{"compound": "TiSi2", "space_group": "P3212", "system": "Zn substituting for Ti, 1 in 9", "method": "DFT (r2SCAN)", "remark": "doubtful: the average over energy may be far from the value at the Fermi level itself, and can even change the other way", "DOS near E_F (about ±0.4 eV) [states/eV per atom]": 0.362}
{"compound": "AsGa₃InN₃", "space_group": "Cm, No. 8", "system": "substitutional P impurity at the N site (P(N)) (next to 3 Ga and 1 In), 1 in 12", "method": "DFT (LDA)", "DOS near E_F (about ±0.4 eV) [states/eV per atom]": 0.079}
{"compound": "Ag₆Al₆La₂Y", "space_group": "Fmmm, No. 69", "method": "hybrid DFT (HSE06)", "DOS near E_F (about ±0.4 eV) [states/eV per atom]": 0.443, "ΔE_mix vs. I4/mmm YAg₂Al₂ and I4/mmm LaAg₂Al₂ [meV per atom]": 0.733}
{"compound": "ZrTiPd14", "space_group": "P4/mmm", "system": "neutral Ti-on-Pd antisite (site 3 of 5), 32-atom cell", "method": "hybrid DFT (HSE06)", "DOS near E_F (about ±0.4 eV) [states/eV per atom]": 0.472}
{"compound": "Fe₄PdPt₃", "space_group": "P4/mmm, No. 123", "system": "neutral Pd vacancy (V(Pd)), 32-atom cell", "method": "TASK", "DOS near E_F (about ±0.4 eV) [states/eV per atom]": 0.592, "spin polarization near E_F [%]": -60.82, "total spin magnetic moment of the cell [μ_B]": 57.6, "largest local spin magnetic moment μ_spin [μ_B]": 3.341}
{"compound": "La₅Sb₃", "space_group": "P6₃/mcm, No. 193", "method": "WC", "DOS near E_F (about ±0.4 eV) [states/eV per atom]": 1.026}
{"compound": "HfZr4Co5", "space_group": "P4/mmm", "system": "Y substituting for Zr (site 1 of 2), 1 in 16", "method": "DFT (r2SCAN)", "DOS near E_F (about ±0.4 eV) [states/eV per atom]": 0.540, "spin polarization near E_F [%]": 57.37}
{"compound": "molybdenum mononitride", "space_group": "P6₃/mmc, No. 194", "system": "neutral N vacancy (V(N)), 32-atom cell", "method": "DFT-PBEsol", "DOS near E_F (about ±0.4 eV) [states/eV per atom]": 0.419}
{"compound": "Sr2CaPt7Si2", "space_group": "C2/m", "system": "Ba substituting for Sr, 1 in 6", "method": "r²SCAN+SOC", "DOS near E_F (about ±0.4 eV) [states/eV per atom]": 0.347}
{"compound": "Hf₅O₂TiZr₂", "space_group": "I4/mmm, No. 139", "method": "DFT (r2SCAN)", "DOS near E_F (about ±0.4 eV) [states/eV per atom]": 0.719, "ΔE_mix vs. Pm3̄m Hf₃ZrO and Pm3̄m Ti₃ZrO [meV per atom]": 9.330}
{"compound": "PdTe₄Ti", "space_group": "P3̄m1, No. 164", "system": "substitutional Co impurity at the Pd site (Co(Pd)), 1 in 4", "method": "r²SCAN+rVV10", "DOS near E_F (about ±0.4 eV) [states/eV per atom]": 0.474}
{"compound": "Ta5Si3N", "space_group": "P63/mcm", "system": "neutral Ta vacancy (17-fold site), 36-atom cell", "method": "DFT-PBEsol", "DOS near E_F (about ±0.4 eV) [states/eV per atom]": 0.415}
{"compound": "CuNi₃", "space_group": "P4/mmm, No. 123", "system": "substitutional Fe impurity at the Cu site (Fe(Cu)), 1 in 8", "method": "DFT-PBEsol", "DOS near E_F (about ±0.4 eV) [states/eV per atom]": 1.248, "spin polarization near E_F [%]": -55.98, "total spin magnetic moment of the cell [μ_B]": 16.14, "largest local spin magnetic moment μ_spin [μ_B]": 2.813}
{"compound": "W2STe3", "space_group": "Pm", "method": "DFT (LDA)", "DOS near E_F (about ±0.4 eV) [states/eV per atom]": 0.276}
{"compound": "FeMoV₆", "space_group": "P4/mmm, No. 123", "method": "hybrid DFT (HSE06)", "DOS near E_F (about ±0.4 eV) [states/eV per atom]": 0.811}
{"compound": "AsCu₃S₂Se₂", "space_group": "Fmm2, No. 42", "method": "r²SCAN+D3(BJ)", "DOS near E_F (about ±0.4 eV) [states/eV per atom]": 0.250}
{"compound": "Pt₂SSe₇Zr₂", "space_group": "P3m1, No. 156", "method": "optB88-vdW", "DOS near E_F (about ±0.4 eV) [states/eV per atom]": 0.172}
{"compound": "Ga₂MgTi", "space_group": "P4/mmm, No. 123", "system": "substitutional Al impurity at the Mg site (Al(Mg)), 1 in 8", "method": "optB88-vdW", "DOS near E_F (about ±0.4 eV) [states/eV per atom]": 0.426}
{"compound": "FeGe₂LaRu", "space_group": "I4̄m2, No. 119", "method": "SOGGA", "DOS near E_F (about ±0.4 eV) [states/eV per atom]": 0.795}
{"compound": "YAu2Al3", "space_group": "P6/mmm", "system": "Sn substituting for Al, 1 in 18", "method": "DFT-PBEsol", "DOS near E_F (about ±0.4 eV) [states/eV per atom]": 0.305}
{"compound": "LaN₂Rh₂Sr", "space_group": "P4̄m2, No. 115", "system": "neutral N interstitial (Nᵢ), 24-atom cell", "method": "DFT-PBEsol", "DOS near E_F (about ±0.4 eV) [states/eV per atom]": 0.459}
{"compound": "TiCu2", "space_group": "P63/mmc", "system": "Fe substituting for Cu (site 1 of 2), 1 in 24", "method": "DFT (r2SCAN)", "DOS near E_F (about ±0.4 eV) [states/eV per atom]": 0.795, "spin polarization near E_F [%]": 14.38, "total spin magnetic moment of the cell [μ_B]": 22.65, "largest local spin magnetic moment μ_spin [μ_B]": 2.859}
{"compound": "Al₂CaCu₂", "space_group": "I4/mmm, No. 139", "system": "substitutional Ge impurity at the Al site (Ge(Al)), 1 in 10", "method": "DFT (r2SCAN)", "DOS near E_F (about ±0.4 eV) [states/eV per atom]": 0.436}
{"compound": "dicesium uranium hexabromide", "space_group": "Fm3̄m, No. 225", "method": "DFT-PBEsol", "remark": "doubtful", "DOS near E_F (about ±0.4 eV) [states/eV per atom]": 0.838, "spin polarization near E_F [%]": 99.76}
{"compound": "Bi₄Ca₁₀O₃", "space_group": "I4/mmm, No. 139", "system": "substitutional N impurity at the O site (N(O)) (6-fold site), 1 in 6", "method": "DFT (LDA)", "remark": "doubtful", "DOS near E_F (about ±0.4 eV) [states/eV per atom]": 0.370}
{"compound": "HfS₃SeTa", "space_group": "Pm, No. 6", "method": "BEEF-vdW", "DOS near E_F (about ±0.4 eV) [states/eV per atom]": 0.376}
{"compound": "La10In3Sb3", "space_group": "P-62m", "system": "neutral Sb vacancy, 32-atom cell", "method": "DFT (r2SCAN)", "DOS near E_F (about ±0.4 eV) [states/eV per atom]": 1.107}
{"compound": "Ca₃PtZn₈", "space_group": "R3̄m, No. 166", "system": "substitutional Cu impurity at the Zn site (Cu(Zn)) (6-fold site), 1 in 32", "method": "hybrid DFT (HSE06)", "DOS near E_F (about ±0.4 eV) [states/eV per atom]": 0.369}
{"compound": "Cu6Zn6In", "space_group": "C2/m", "system": "neutral In-on-Cu antisite (site 2 of 2), 26-atom cell", "method": "MS-B86bl", "DOS near E_F (about ±0.4 eV) [states/eV per atom]": 0.213}
{"compound": "Pt₅SbSn", "space_group": "P4/mmm, No. 123", "system": "neutral Pt vacancy (V(Pt)) (10-fold site), 28-atom cell", "method": "hybrid DFT (HSE06)", "DOS near E_F (about ±0.4 eV) [states/eV per atom]": 0.303}
{"compound": "CuSiSr₂", "space_group": "R3m, No. 160", "system": "neutral H interstitial (Hᵢ), 28-atom cell", "method": "hybrid DFT (HSE06)", "DOS near E_F (about ±0.4 eV) [states/eV per atom]": 0.465}
{"compound": "InLa₂Pd₂", "space_group": "P4/mbm, No. 127", "system": "neutral La on the Pd site (La(Pd)), 30-atom cell", "method": "hybrid DFT (HSE06)", "DOS near E_F (about ±0.4 eV) [states/eV per atom]": 0.569}